Simulation summary

## Li2Sn(OH)6·2H2O (space group P21/c)
r²SCAN+rVV10 results
mean Bader effective charge Q_B of Li: 0.90 e
mean Bader effective charge Q_B of Sn: 2.61 e
mean Bader effective charge Q_B of O: -1.33 e
mean Bader effective charge Q_B of H: 0.62 e

## Yb2Mn12P7 (space group P-6, no. 174)
r²SCAN results
mean Bader effective charge Q_B of Yb: 1.42 e
mean Bader effective charge Q_B of Mn: 0.60 e
mean Bader effective charge Q_B of P: -1.44 e

## RbMg(CO3)F (space group P-62m, no. 189)
r²SCAN results
mean Bader effective charge Q_B of Rb: 0.89 e
mean Bader effective charge Q_B of Mg: 1.79 e
mean Bader effective charge Q_B of C: 2.38 e
mean Bader effective charge Q_B of O: -1.39 e
mean Bader effective charge Q_B of F: -0.90 e

## Sr2UMoO6 (space group P21/c)
r²SCAN+U results
mean Bader effective charge Q_B of Sr: 1.62 e
mean Bader effective charge Q_B of U: 2.73 e
mean Bader effective charge Q_B of Mo: 1.98 e
mean Bader effective charge Q_B of O: -1.33 e

## Mg4IrSn (space group P-1, no. 2)
r²SCAN results
mean Bader effective charge Q_B of Mg: 1.47 e
mean Bader effective charge Q_B of Ir: -3.17 e
mean Bader effective charge Q_B of Sn: -2.73 e

## Sc4IrAu3 (space group P4/mmm, no. 123)
r²SCAN results
mean Bader effective charge Q_B of Sc: 1.66 e
mean Bader effective charge Q_B of Ir: -1.86 e
mean Bader effective charge Q_B of Au: -1.59 e

## Sc3MgCo8 (space group R3m, no. 160)
r²SCAN results
mean Bader effective charge Q_B of Sc: 1.48 e
mean Bader effective charge Q_B of Mg: 1.55 e
mean Bader effective charge Q_B of Co: -0.75 e

## CuIn2S4 (space group Imma, no. 74)
r²SCAN results
mean Bader effective charge Q_B of Cu: 0.78 e
mean Bader effective charge Q_B of In: 1.39 e
mean Bader effective charge Q_B of S: -0.89 e

## C2H18F6N8O2Si (space group P-1)
r²SCAN+rVV10 results
mean Bader effective charge Q_B of Si: 3.41 e
mean Bader effective charge Q_B of C: 1.83 e
mean Bader effective charge Q_B of O: -1.25 e
mean Bader effective charge Q_B of N: -1.08 e
mean Bader effective charge Q_B of H: 0.51 e
mean Bader effective charge Q_B of F: -0.87 e

## YAgSn (space group P63mc)
r²SCAN results
mean Bader effective charge Q_B of Y: 1.66 e
mean Bader effective charge Q_B of Ag: -0.80 e
mean Bader effective charge Q_B of Sn: -0.85 e

## scheelite LuPO4
r²SCAN results
mean Bader effective charge Q_B of Lu: 2.33 e
mean Bader effective charge Q_B of P: 3.88 e
mean Bader effective charge Q_B of O: -1.55 e

## Nd4V5Si4O22 (space group P-1, no. 2)
r²SCAN+U results
mean Bader effective charge Q_B of Nd: 2.28 e
mean Bader effective charge Q_B of V: 2.02 e
mean Bader effective charge Q_B of Si: 3.33 e
mean Bader effective charge Q_B of O: -1.48 e